Simulation summary

When Ta₂AgB₃ (P3̄m1) is calculated with r²SCAN+rVV10, with independent particles, the extinction coefficient κ of the film at a wavelength of 193 nm is 1.94, the thin-film refractive index (n) at λ = 193 nm is 2.07 and the thickness for OD 3 at 193 nm is 54 nm.
We ran r²SCAN+rVV10 with the gap of HSE06, with independent particles on Ag3PS4 (Pmn21) and found that its extinction coefficient κ of the film at a wavelength of 193 nm is 1.35 and its thin-film refractive index (n) at λ = 193 nm is 2.29.
When Sr₂La₃Nb₃O₁₄ (C2) is calculated with r²SCAN with the gap of HSE06, with independent particles, the extinction coefficient κ of the film at a wavelength of 193 nm is 1.14.
We ran r²SCAN, with independent particles on Ta₂Mn₃Ge (P6₃/mmc) and found that its extinction coefficient κ of the film at a wavelength of 193 nm is 2.34, its thin-film refractive index (n) at λ = 193 nm is 1.60 and its thickness for OD 3 at 193 nm is 46 nm.
We ran r²SCAN+rVV10 with the gap of HSE06, with independent particles on GeSb₂Se₄ (R3m) and found that its extinction coefficient κ of the film at a wavelength of 193 nm is 1.66 and its thin-film refractive index (n) at λ = 193 nm is 1.19.
We ran r²SCAN, with independent particles on ReN3 (Pmmn) and found that its extinction coefficient κ of the film at a wavelength of 193 nm is 1.84 and its thin-film refractive index (n) at λ = 193 nm is 2.22.
When Ba3MgAu3 (C2/m) is calculated with r²SCAN, with independent particles, the extinction coefficient κ of the film at a wavelength of 193 nm is 1.38 and the thin-film refractive index (n) at λ = 193 nm is 0.89.
When Mg₈TiSn₇N₁₆ (P1) is calculated with r²SCAN with the gap of HSE06, with independent particles, the extinction coefficient κ of the film at a wavelength of 193 nm is 1.19 and the thin-film refractive index (n) at λ = 193 nm is 2.46.
We ran r²SCAN, with independent particles on AlB₂ (P6/mmm) and found that its extinction coefficient κ of the film at a wavelength of 193 nm is 2.38, its thin-film refractive index (n) at λ = 193 nm is 2.56 and its thickness for OD 3 at 193 nm is 43 nm.
When ReB3 (P-6m2) is calculated with r²SCAN, with independent particles, the extinction coefficient κ of the film at a wavelength of 193 nm is 2.15 and the thin-film refractive index (n) at λ = 193 nm is 2.56.
We ran r²SCAN, with independent particles on CoPtO₂ delafossite and found that its extinction coefficient κ of the film at a wavelength of 193 nm is 1.52, its thin-film refractive index (n) at λ = 193 nm is 1.81 and its thickness for OD 3 at 193 nm is 70 nm.
We ran r²SCAN+U with the gap of HSE06, with independent particles on TaV3O8 (Immm) and found that its extinction coefficient κ of the film at a wavelength of 193 nm is 1.01 and its thin-film refractive index (n) at λ = 193 nm is 2.20.